Calculated properties

crystal; case; functional; remark; O 1s XPS binding energy shift (initial-state approximation) referenced to the mean of all O sites in the defect-free film [eV]; initial-state O 1s core-level binding energy shift relative to the same atom in the defect-free structure [eV]
a-InZnO (In:Zn = 2:1); "O atom (bonded to 3 In and 1 Zn; 3.67 Å from the defect) at interstitial H (charge +1; as a hydroxyl; nearest metals Zn at 2.4 Å, In at 2.8 Å, In at 2.8 Å, In at 2.9 Å and In at 3.2 Å)"; r²SCAN; "not checked against measurements; a learned potential made the glass; without the cell's charged background, about 0.2 eV higher per unit of positive charge; with the core hole its sign may differ"; 0.26; 0.06